When Ba2CrTcO6 [Fm-3m] is calculated with r²SCAN+U, the highest magnetic moment on any atom is 2.34 μB, the μ_0M is 0.09 T, the spin polarization ratio at the Fermi energy (absolute value) is 100 % and the energy by which FM order is favored over the best competing order is -196 meV per magnetic atom.